Computed values

[RPBE//rev-vdW-DF2] the reaction CNH* → CN* + H* on Ni/Si-terminated NiSi(111): reaction barrier measured from the adsorbed reactant = 1.20 eV